First-principles data

a-Cu65P35, prepared by the melt-quenching technique
functional: r2SCAN on PBEsol geometries
remark: a learned potential made the glass
estimated proportion of the projected density of states (PDOS) at EF due to Cu: 71 %
estimated proportion of the projected density of states (PDOS) at EF due to P: 29 %

clean InP(110) surface, reaction Bi (adatom) + P (top layer) → Bi (top layer) + P (adatom) (an adatom's exchange into the top layer), lateral cell area of 1.47 nm²
functional: r2SCAN+rVV10
ΔE_ZPE of activation: -0.01 eV
change in the calculated reaction energy on including ZPE: 0.00 eV

Langmuir–Hinshelwood step AlF(a) + H(a) → Al(a) + HF(a) on the (110) face of Mo
functional: optB88-vdW//rev-vdW-DF2
remark: this method puts whole depositions too far uphill
ΔE_rxn (species adsorbed separately): 2.39 eV

CH3CH2CHCH2 adsorbed on Ir(211)
functional: r2SCAN+rVV10//rev-vdW-DF2
remark: the same calculation in rev-vdW-DF2 missed its lab check
chemisorption or physisorption energy (negative if bound): -2.44 eV
formation energy relative to CH4(g) and H2(g): 1.45 eV

Nb (niobium) (Im-3m), interstitial C (C_i) diffusion, rate-limiting transition state for 3D diffusion, C adjacent to 4 Nb
functional: r²SCAN
remark: rough, from a coarse k-mesh
relaxation volume: 10.0 Å³

a-SiO2, reaction Si-O + CH3OH → Si-OCH3 + H-O of one molecule with one Si-O bond, attack at the Si of one SiO4 unit, 1.61 Å bond taken as typical, leaving O shared by 2 Si with a bridging angle of 158°
functional: r2SCAN+rVV10
remark: not checked against measurements; a learned potential made the glass
initial-state energy (molecule next to the bond) referenced to the free gas and the bare glass: -0.33 eV

gaseous Cu(OAc)⁻, doublet, rearranged, anion of: (acetato)copper
functional: ωB97X-D3(BJ)
Hirshfeld atomic charge of Cu: -0.26 e
Hirshfeld spin density on Cu: 0.92

a-Si3N4 with 4.3 NH2/nm² and 4.3 NH/nm², MoO2Cl2 adsorbed on a full inhibitor layer of phenol (bound by phenol → C6H5O* + H*; 1.7 per nm²), less one molecule per cell,, 1.16 nm² periodic slab, gas held at 10 Pa
functional: transition-state theory on r2SCAN+rVV10
remark: not checked against measurements; one patch of a glass that a learned potential made; the slab has a lower form; with estimated vibrations
log10 of the equilibrium site occupancy (fraction of sites) by the intact molecule at 400 °C, neglecting reactions: -4.1

Si-doped polar orthorhombic (Pca2_1) Hf0.5Zr0.5O2 with Si on 3.12% of the cation sites and uncompensated vacancies on 3.12% of the O sites, zero external stress, one Zr16Hf15SiO62 SQS supercell, one domain, index 1 for the long axis and 3 for the polar axis, pointing along P relative to fluorite
functional: HSE06
remark: not checked against measurements
C11: 338 GPa
C22: 369 GPa
C33: 380 GPa
C23: 119 GPa
C13: 95 GPa
C12: 118 GPa

amorphous InGaZnO4 with a low mass density of 4.75 g cm⁻³, O atom (bonded to 1 In and 2 Ga; 2.71 Å from the defect) at interstitial H (charge -1; as a hydroxyl; nearest metals Zn at 2.3 Å, Ga at 2.3 Å, In at 2.6 Å, In at 2.8 Å and In at 2.8 Å)
functional: HSE06 on r2SCAN geometries
remark: such values missed their lab check; a learned potential made the glass; it may ionize in a larger cell; metals trap two of the electrons, and in HSE06 such forms are almost never as stable as charge +1; includes a lasting rearrangement of the glass
¹⁷O quadrupolar coupling constant C_Q: 5.59 MHz

rutile titanium dioxide (P4_2/mnm), (V_O–Al_Ti) defect complex, charge +2, spin 1/2, about C1 symmetry, nucleus: O with 2 Ti at 1.86 to 2.12 Å and 1 Al at 1.89 Å, 2.58 Å from the atom with the most spin
functional: DD-PBE0 on HSE06 geometries
remark: the sign means little, as η is near 1
CQ(¹⁷O): -1.91 MHz

amorphous In-Zn oxide (In:Zn = 2:1), O atom (bonded to 3 In and 1 Zn at 2.05 to 2.28 Å), defect-free, quenched sample 1
functional: r²SCAN
remark: such values missed their lab check; a learned potential made the glass
¹⁷O quadrupolar coupling constant C_Q: -3.55 MHz
ηQ: 0.86

amorphous indium-zinc oxide (1:1 In:Zn), O atom (bonded to 2 In and 2 Zn; 3.74 Å from the defect) at an O vacancy (charge 0; the missing O was bonded to 3 In and 1 Zn; nearest metals In at 2.0 Å, In at 2.4 Å, Zn at 2.6 Å, In at 2.8 Å and Zn at 3.4 Å)
functional: r²SCAN
remark: not checked against measurements; a learned potential made the glass; with the core hole its sign may differ
initial-state ΔBE(O 1s) vs. the O mean in the defect-free film: 0.34 eV
ΔEB(O 1s, initial state) with respect to the same site in the defect-free cell: 0.10 eV

loss of one H atom from adsorbed RuO(C2H5)F3 to the Ru(0001) surface, leaving RuO(C2H4)F3* and H*
functional: RPBE//rev-vdW-DF2
forward barrier Ea,fwd, referenced to the adsorbed reactant: 1.00 eV

gaseous BCl3(NMe3), name: trichloro(trimethylamine)boron
functional: r2SCAN-D4//ωB97X-D3(BJ)
remark: not checked against measurements; the ion is at best metastable
anion VDE (anion is a weakly bound complex of fragments): 2.00 eV

amorphous Ga2O3, Ga atom (bonded to 4 O; to 5 O without the defect; 2.11 Å from the defect) at an O vacancy (charge +2; the missing O was bonded to 3 Ga; nearest metals Ga at 1.9 Å, Ga at 2.1 Å, Ga at 2.3 Å, Ga at 3.0 Å and Ga at 3.1 Å)
functional: HSE06 on r2SCAN geometries
remark: such values missed their lab check; a learned potential made the glass; includes a lasting rearrangement of the glass
quadrupole interaction constant C_Q of the ⁷¹Ga nucleus: 17.6 MHz

zincblende gallium arsenide, Ga_As defect, charge -1, spin 1/2, about C3v symmetry, nucleus: As with 4 Ga at 2.45 to 2.46 Å, 8.09 Å from the atom with the most spin, mean of 3 alike
functional: DD-PBE0 on HSE06 geometries
⁷⁵As NQCC: 2.74 MHz
atomic spin population (Voronoi partitioning): 0.016 electrons

amorphous Al2O3 with 7.2 OH groups/nm², surface Al atom (bonded to 5 O, and to O of the adsorbate; 2.0 Å below the adsorbate-free surface's top heavy atom) beside intact adsorbed EtOH, adsorbate coverage of 0.90 per nm²
functional: r2SCAN ΔSCF on r2SCAN+rVV10 geometries
remark: one small patch, and a learned potential made the glass; the surface is metastable, as it has a lower form
Al 2p3/2 chemical shift referenced to the substrate's own Al 2p3/2 line: 0.80 eV
initial-state term of ΔEB(Al 2p3/2) relative to the substrate line: 0.64 eV
screening component of the substrate-referenced aluminum 2p3/2 binding-energy shift: 0.16 eV

CoSi2(111) (bare, Si-Co-Si termination), C atom (bonded to 3 H and O) of intact adsorbed MeOH, adsorbate coverage of 0.91 per nm²
functional: r2SCAN ΔSCF on r2SCAN+rVV10 geometries
remark: its lab check passed, but had no case like this
carbon 1s electron binding energy below the Fermi level after calibration against a single experimental peak: 286.76 eV

an isolated pair of neutral Ar and Rh atoms, lowest electronic state found, relative to the separate atoms
functional: scalar-relativistic MP2
remark: not checked against measurements
V(r = 1.3 Å): 29.41 eV
V(r = 1.4 Å): 19.06 eV
V(r = 1.5 Å): 12.24 eV
V(r = 1.6 Å): 7.740 eV
V(r = 1.8 Å): 2.816 eV
V(r = 2 Å): 0.870 eV

gaseous Ir(C5Me5)(C2H4)⁻, doublet, anion of: (ethylene)(pentamethylcyclopentadienyl)iridium
functional: ωB97X-D3(BJ)
Hirshfeld atomic charge of Ir: 0.02 e
Hirshfeld charge on the pentamethylcyclopentadienyl ligand: -0.54 e
net charge on the bound ethylene molecule from Hirshfeld population analysis: -0.48 e
Hirshfeld spin density on Ir: 0.72
Hirshfeld spin population on the pentamethylcyclopentadienyl ligand: 0.21
Hirshfeld spin population on the ethylene ligand: 0.07

amorphous In-Zn oxide (In:Zn = 1:2), O atom (bonded to 2 In and 2 Zn; 3.80 Å from the defect) at interstitial H (charge +1; as a hydroxyl; nearest metals Zn at 2.4 Å, Zn at 2.6 Å, Zn at 2.6 Å, In at 2.7 Å and In at 2.8 Å)
functional: HSE06 on r2SCAN geometries
remark: such values missed their lab check; a learned potential made the glass
¹⁷O quadrupolar coupling constant C_Q: -3.97 MHz

coherent epitaxial Mg film on Zr(0001)
functional: r2SCAN+rVV10
remark: this method missed its lab check on wetting; the slab's magnetism may be an artefact
energy change per atom on transferring metal from its unstrained bulk to monolayer 1 (negative when it wets): -0.43 eV
incremental formation energy per atom of layer 2 vs. unstrained bulk metal: -0.09 eV
incremental formation energy per atom of layer 3 vs. unstrained bulk metal: -0.05 eV
areal energy cost of depositing the first monolayer from the bulk metal (negative if favorable): -0.76 J/m^2
first-layer binding energy per atom with respect to isolated gas-phase atoms (positive if bound): 2.24 eV
energy per atom to bury the first monolayer beneath the top substrate layer: 0.75 eV

isolated Ru adatom on Co(0001) with 25% Ta in the top layer
functional: r2SCAN+rVV10
remark: this method missed its lab check on metal adatoms; the added element's arrangement is assumed
E_ads (vs. isolated atom, negative = bound): -5.584 eV

gas-phase dissociation Ga(allyl)Me2 → Ga(allyl)Me + CH3
functional: CCSD(T)//ωB97X-D3(BJ)
remark: not checked against measurements
energy required to break the bond at T = 0 K: 3.22 eV

CH2NC(ads) on Mo5Si3(110) with Si termination
functional: rev-vdW-DF2
shortest C-Mo distance (adsorbate C, surface Mo): 2.11 Å
max. C-N bond length (adsorbate): 1.27 Å
length of the C–H bond in the adsorbed state: 1.09 Å

alpha-TeO2 (P41212), interstitial Al
functional: r²SCAN
dNN(Al–O) at q = +3: 1.74 Å
dNN(Al–O) at q = +1: 1.73 Å

wurtzite gallium nitride, Ga_N defect, N↑ − N↓ equivalent to 2 μB at q = 0 and 1 μB at q = -1
functional: r²SCAN
remark: such values missed their lab check
emission bandwidth at 0 K for hole capture by a center of charge -1: 0.36 eV

zincblende Ge0.5Si0.5 (F-43m), Se_Ge defect, ordered cell, defect charge +2, defect density 1e20 cm⁻³, scattering by free carriers not included
functional: PBEsol (partly with r2SCAN force constants) + T-matrix and Boltzmann transport
remark: the same calculation in r2SCAN missed its lab check on dopants that give free carriers; from a small supercell, whose images affect the defect strongly; the real, disordered material conducts heat much less well
lattice thermal conductivity κL at 300 K in the mass-only approximation for defect scattering: 108 W/(m K)
κL (300 K, defect IFC perturbation only): 85.0 W/(m K)

exposed (-101) plane of monoclinic HfO2 (P21/c), bare, lowest termination found
functional: r2SCAN+rVV10
remark: not checked against measurements
surface energy: 1.85 J/m²

amorphous indium-gallium oxide (1:1 In:Ga), O atom (bonded to 1 In and 2 Ga; 3.32 Å from the defect) at an O vacancy (charge 0; the missing O was bonded to 3 In and 1 Ga; nearest metals Ga at 1.8 Å, In at 1.8 Å, In at 2.2 Å, In at 2.5 Å and Ga at 3.3 Å)
functional: LAK on r2SCAN geometries
remark: such values missed their lab check; a learned potential made the glass
¹⁷O quadrupolar coupling constant C_Q: 4.82 MHz

a 5-atom Cu cluster on Si(100)-(2×1), with one Cl on each dimer atom
functional: r2SCAN+rVV10
remark: this method missed its lab check; reactions weren't searched for, so a lower one may exist
energy of the configuration with broken surface bonds relative to the lowest-energy intact one: -0.78 eV